formula & theory & result \\
\hline
gas-phase reaction ReBr3 → ReBr2 + Br & PBE0-D3(BJ) & reaction enthalpy for bond cleavage at 298 K 262.9 kJ mol⁻¹; ΔS$_{rxn}$ at 298 K and 1 bar 107 J/(mol K) \\
gas-phase reaction SnMe4 → SnMe3 + Me & CCSD(T)//PBE0-D3(BJ) & reaction enthalpy for bond cleavage at 298 K 294.6 kJ mol⁻¹ \\